Calculated properties

a Ga dangling bond (backed by two As and one O) with Si in place of the Ga near the interface of Al2O3 on cation-terminated In0.5Ga0.5As(001), 0.4 Å into the In0.5Ga0.5As from interface 1, the upper cation-terminated (001) face of In0.5Ga0.5As against Al2O3
functional: hybrid DFT (HSE06)
remark: one site in one model; one charge is only metastable; a nearby site is lower; a lower state of another sort isn't counted; this method missed its lab check
E(0/-2) − EV, with EV of In0.5Ga0.5As: 1.46 eV